Q: What does GGA-PBE give for SnZr2SiO8 (I-4m2)?
A: The ε∞ (isotropic average) is 4.541, the static refractive index n(0) averaged over directions is 2.131 and the Δn (ne − no) is 0.114.

Q: What does GGA-PBEsol give for a (001) slab of rock-salt yttrium nitride (Fm-3m) (12.1 Å thin film)?
A: The surface energy γ is 1.1 J/m².

Task: estimate the MS2 result for germanium antimonide (Fm-3m).
Answer: calculated band-gap energy 0.0 eV

Task: estimate the r²SCAN result for W substituting for Nb in Ta2NbIr (Fm-3m) (1 in 8).
Answer: substitution energy 0.4 eV